{"formula": "Hf2Al3", "sg": "Fdd2", "case": "r²SCAN meta-GGA geometry, axes labelled b, a, c from longest to shortest", "xc": "r²SCAN", "Sharvin conductance per unit area through the (111) plane [×10¹⁵ S/m²]": 0.449}
{"formula": "SrZnSi", "sg": "P63/mmc", "case": "structure optimized with r2SCAN", "xc": "GGA-PBEsol", "Sharvin conductance per unit area through the (0001) plane [×10¹⁵ S/m²]": 0.0758, "Sharvin conductance per unit area through the (10-10) plane [×10¹⁵ S/m²]": 0.169, "Sharvin conductance per unit area through the (11-20) plane [×10¹⁵ S/m²]": 0.170, "Sharvin conductance per unit area through the (10-11) plane [×10¹⁵ S/m²]": 0.161}